Calculated properties

Compound, Symmetry, Method, Shear modulus G [GPa], Young's modulus of elasticity [GPa]
La2YTaO5Se2, Cmcm, r2SCAN meta-GGA, 45, 119
AcInO3, P63cm, r2SCAN meta-GGA, 46, 124